[LDA] Hg2SnSiP4 (#82), arsenic-on-phosphorus substitution (AsP), 1 in 16 (remark: doubtful: it includes the strain energy of another functional's geometry): ΔE_sub = 0.14 eV
[r²SCAN+SOC] Ir2AuZn3 (C2/m), In substituting for Zn (8-fold site), 1 in 12 (remark: doubtful: it includes the strain energy of another functional's geometry): ΔE_sub = 0.65 eV
[HSE06] Ca2Ir4NiP3 (#115), manganese-on-iridium substitution (MnIr) (site 3 of 3), 1 in 12 (remark: doubtful: it includes the strain energy of another functional's geometry): ΔE_sub = 0.44 eV
[HSE06] Au8In3 (C2/m), Sn substituting for In (next to 11 Au and 1 In), 1 in 9 (remark: doubtful: it includes the strain energy of another functional's geometry): ΔE_sub = 0.48 eV
[r2SCAN] Zr5FeSb3 (#193), bismuth-on-antimony substitution (BiSb), 1 in 12 (remark: doubtful): ΔE_sub = 0.87 eV
[LDA] HfSn3S7Se (#8), antimony-on-sulfur substitution (SbS) (site 5 of 7), 1 in 14 (remark: doubtful: it includes the strain energy of another functional's geometry): ΔE_sub = 1.60 eV
[r2SCAN] IrAl6Si2 (P31m), Ru substituting for Ir, 1 in 6: ΔE_sub = 0.80 eV
[LAK] InGa2As3 (#1), tin-on-indium substitution (SnIn), 1 in 6 (remark: doubtful: it includes the strain energy of another functional's geometry): ΔE_sub = 1.22 eV
[r²SCAN+rVV10] Ga2Al4AsSb5 (#156), magnesium-on-aluminum substitution (MgAl) (site 2 of 4), 1 in 16: ΔE_sub = 0.43 eV
[r2SCAN] Co8Ge5Si3 (R3), Pd substituting for Co (site 4 of 4), 1 in 16: ΔE_sub = 0.17 eV
[r2SCAN] In2AsSb (P1), Se substituting for Sb (site 1 of 2), 1 in 8 (remark: doubtful): ΔE_sub = -0.36 eV
[GAM] Ta4Cr2C3 (#156), tungsten-on-tantalum substitution (WTa) (site 4 of 4), 1 in 16 (remark: doubtful: it includes the strain energy of another functional's geometry): ΔE_sub = 0.66 eV